Simulation summary

At the MS-B86bl level, tetragonal Ba$_4$PTe$_2$Br [I4/mmm] shows a mean electron effective mass of 0.41 electron masses. According to AM05, rhombohedral InAsS$_2$ [R$\bar{3}$m] has a calculated band gap of 0.0 eV. According to PET-OMAD-S (machine-learned potential), tetragonal MgCu$_2$GeSe$_4$ [I$\bar{4}$] has an elastic constant C44 of 31.54 GPa, a Poisson's ratio (Hill average) of 0.335, a longitudinal speed of sound in a polycrystal of 4.277 km/s, a transverse speed of sound in a polycrystal of 2.129 km/s and an elastic Debye temperature of 252.9 K. According to DFT-HSE06, cubic AlN [F$\bar{4}$3m] (remark: doubtful) has a hole mass (harmonic mean over directions) of 0.653 m_e. According to GW (G₀W₀@r2SCAN), rhombohedral Pb$_2$SnCdTe$_4$ [R3m] (R3m order with 30% unlike pairs) has a calculated band gap of 0.3 eV. According to MACE-MPA-0 (machine-learned potential), Ni2Ti3Cu3Al2 [Pm] has a lowest optical phonon at the zone centre (negative if imaginary) of 99.81 cm⁻¹. At the DFT-PBEsol level, tetragonal FePt$_5$ [P4/mmm] shows a density of 19.71 g/cm³, a mean distance to the nearest neighbour of 2.680 Å, a lattice constant a of 2.735 Å, a lattice constant c of 11.61 Å and a mean distance from the Fe site to its 12 nearest neighbours of 2.661 Å. At the rSCAN level, monoclinic Ba$_2$AlSiP [P2$_1$/m] shows a mean electron effective mass of 0.41 electron masses. At the DFT-PBEsol level, Al5Zn [Pmma] (remark: without LO-TO splitting) shows a highest zone-center phonon frequency of 325 cm⁻¹. According to PET-OMAD-S (machine-learned potential), cubic Y$_4$Ir$_7$Pb$_6$ [Im$\bar{3}$m] (remark: without LO-TO splitting) has a highest zone-center phonon frequency of 180 cm⁻¹. At the DFT-r2SCAN level, monoclinic Ba$_2$YZrO$_6$ [C2/m] (at 10 GPa) shows a longest distance from Zr to its first shell of neighbours of 2.065 Å and a change in volume of -6.850 %. At the DFT-r2SCAN level, rhombohedral Sr$_4$CoAg$_3$ [R$\bar{3}$m] (remark: not the ground state) shows a density of states within about 0.2 eV of the Fermi level of 0.838 states/eV per atom, a spin polarisation near the Fermi level of -9.51 %, a shear modulus (Hill average) of 14.53 GPa, a Young's modulus (Hill average) of 37.54 GPa, an elastic constant C11 of 49.63 GPa and an elastic constant C12 of 20.72 GPa. According to DFT-PBEsol, monoclinic TiV$_3$Mn$_4$ [C2/m] has a volume of 12 Å³ per atom. According to DFT-HSE06, tetragonal FePd$_2$Zn [I4/mmm] (spins up-down-up-down) has a net magnetic moment of 0.0 μB per atom. At the DFT-HSE06 level, rhombohedral In$_2$BiTe [R$\bar{3}$m] shows a formation energy of -0.2 eV per atom. At the DFT-HSE06 level, orthorhombic VTe [Cmcm] (+1% biaxial strain in the (001) plane) shows a largest spin moment on one atom of 2.417 μB. At the DFT-r2SCAN level, cubic Ti$_2$Cu$_6$B [Fm$\bar{3}$m] (on the lattice of Ti2Ir6B) shows a density of states within about 0.2 eV of the Fermi level of 0.775 states/eV per atom, a spin polarisation near the Fermi level of 27.32 % and a largest spin moment on one atom of 1.169 μB. According to DFT-HSE06, rhombohedral ordered MgMnS$_{1.5}$Te$_{0.5}$ [R3m] has a volume of 25 Å³ per atom. According to N12, Ag2CdSnSe3Te [Cm] has a shear modulus (Hill average) of 14.33 GPa, a Young's modulus (Hill average) of 38.85 GPa, a Poisson's ratio (Hill average) of 0.355, a longitudinal speed of sound in a polycrystal of 3.316 km/s, a transverse speed of sound in a polycrystal of 1.572 km/s and an elastic Debye temperature of 171.3 K. According to DFT-r2SCAN, cubic CoNi$_5$S$_8$ [F$\bar{4}$3m] has a density of states within about 0.4 eV of the Fermi level of 0.545 states/eV per atom. According to HSE06+D3(BJ), MgAl2SnO6 [P-3m1] has a calculated band gap of 1.5 eV. At the DFT-PBEsol level, tetragonal Ag$_4$Mg$_5$Tl [P4/mmm] (+1.5% biaxial strain in the (001) plane) (remark: doubtful) shows an energy relative to the unstrained cell of 3.142 meV/atom. According to rVV10, monoclinic C$_{10}$H$_{12}$N$_2$ [Cc] (at 0.5 GPa) (remark: without LO-TO splitting) has a highest zone-center phonon frequency of 3109 cm⁻¹. According to DFT-PBEsol, Rb2InH5 [P4/mmm] has a mean electron effective mass of 0.39 electron masses.